Computed values

With LAK on r2SCAN geometries, we obtain for a Ga atom (bonded to 4 O; 2.91 Å from the defect) at an O vacancy (charge 0; the missing O was bonded to 2 In and 1 Ga; nearest metals In at 1.7 Å, In at 1.8 Å, Ga at 2.2 Å, Ga at 2.9 Å and In at 3.4 Å) in amorphous InGaZnO4 of low density (5.24 g/cm³) (remark: such values missed their lab check; a learned potential made the glass; the sign means little, as η is near 1) a ⁷¹Ga quadrupolar coupling constant C_Q of 10.9 MHz.
With LAK on r2SCAN geometries, we obtain for a Ga atom (bonded to 4 O; 3.25 Å from the defect) at interstitial H (charge -1; as H on metal; nearest metals Ga at 1.7 Å, Ga at 1.8 Å, Ga at 3.2 Å, Ga at 3.3 Å and Ga at 3.6 Å) in gallium zinc oxide (amorphous, 2 Ga per 1 Zn) (remark: such values missed their lab check; a learned potential made the glass; usually not the lowest form at this charge; includes a lasting rearrangement of the glass) a ⁷¹Ga quadrupolar coupling constant C_Q of 23.7 MHz.
Calculations on a Ga atom (bonded to 4 O; 3.39 Å from the defect) at interstitial H (charge -1; as H on metal; nearest metals Zn at 1.7 Å, Zn at 1.7 Å, Zn at 2.4 Å, Zn at 3.1 Å and In at 3.1 Å) in a-In–Ga–Zn–O with cation ratio In:Ga:Zn = 1:3:2 with LAK on r2SCAN geometries (remark: such values missed their lab check; a learned potential made the glass; usually not the lowest form at this charge; the sign means little, as η is near 1) yield a ⁷¹Ga quadrupolar coupling constant C_Q of 11.0 MHz.
Calculations on a Ga atom (bonded to 4 O; 3.97 Å from the defect) at interstitial H (charge +1; as a hydroxyl; nearest metals Ga at 2.3 Å, Ga at 2.3 Å, Ga at 2.5 Å, Ga at 2.9 Å and In at 3.2 Å) in indium gallium oxide (amorphous, 1 In per 1 Ga) with r²SCAN (remark: such values missed their lab check; a learned potential made the glass; the sign means little, as η is near 1) yield a ⁷¹Ga quadrupolar coupling constant C_Q of 11.8 MHz and an electric-field-gradient (EFG) asymmetry η of 0.93.
With HSE06 on r2SCAN geometries, we obtain for a Ga atom (neighbours O at 1.83, 1.83 and 1.87 Å; H at 1.61 Å; nearest metal Zn at 2.89 Å; 1.61 Å from the defect) at interstitial H (charge -1; as H on metal; nearest metals Ga at 1.6 Å, Zn at 2.0 Å, Zn at 2.8 Å, Zn at 2.9 Å and Zn at 3.1 Å) in gallium zinc oxide (amorphous, 1 Ga per 5 Zn) (remark: such values missed their lab check; a learned potential made the glass; usually not the lowest form at this charge; includes a lasting rearrangement of the glass) a ⁷¹Ga quadrupolar coupling constant C_Q of 12.0 MHz and an electric-field-gradient (EFG) asymmetry η of 0.57.